Calculated properties

dissociation of MoS2 into MoS and S in the gas phase by B2GP-PLYP-D3(BJ)//ωB97X-D3(BJ) (remark: not checked against measurements; spin-contaminated) => bond dissociation energy (BDE) at 0 K 5.01 eV